Within LAK on r2SCAN geometries, an In atom (bonded to 7 O; to 6 O without the defect; 3.71 Å from the defect) at an O vacancy holding one H (charge -1; as H on metal; the missing O was bonded to 1 Ga and 3 Zn; nearest metals Ga at 1.8 Å, Zn at 1.9 Å, Zn at 2.5 Å, Zn at 2.9 Å and Zn at 3.3 Å) in amorphous oxide with a metal composition of In:Ga:Zn = 2:1:3 (remark: such values missed their lab check, which had only other elements; a learned potential made the glass; it may ionize in a larger cell; metals trap two of the electrons, and in HSE06 such forms are almost never as stable as charge +1) is found to have a quadrupole coupling C_Q of ¹¹⁵In of 166 MHz.
The band of the umbrella of CH3 bonded to C (mixed with the wag of CH2 bonded to C and N; 3 modes per cell) at the reacting site after the step O-SiMe3* + SiH2(NEt2)2 → O-SiH2(NEt2)* + SiMe3(NEt2) (earlier: SiMe3(NMe2) binds at O-H and loses NMe2 as HNMe2) on α-cristobalite SiO2(101) with 4.9 single silanols per nm² (1.6 nm² cell) was studied in DFT (PBEsol) (remark: not checked against measurements; the product may have lower forms), where its infrared intensity (per cell, field normal to the surface) equals 23 km/mol.
Within LAK on r2SCAN geometries, Zn2SnO4 (P4122) doped to 1.5×10²¹ cm⁻³ with Ce on the Zn sublattice (6.25% of sites) (dopants: neutral and periodic, site neighbors: 4 O, lattice: undoped r2SCAN, site symmetry: 2, SOC: off) (remark: the same calculation in HSE06 missed its lab check) is found to have an optical effective mass along c (undoped host with as many electrons in rigid bands) of 0.460 m_e and an optical effective mass perpendicular to c (undoped host with as many electrons in rigid bands) of 0.470 m_e.
SiH2(NHtBu)2 adsorbed on Ge(100)-(2×1), with one OH and one H on each dimer, and every OH on the same side of the row (coverage 0.39 per nm², reacted: split into SiC8H22N2O (with OH from the surface, unbound) and H (on Ge), 1 Si-H bond opened) was studied in HSE06-D3//r2SCAN+rVV10 (remark: not checked against measurements; other products may be lower), where its reactive adsorption energy from the gas (negative if exothermic) equals -1.69 eV.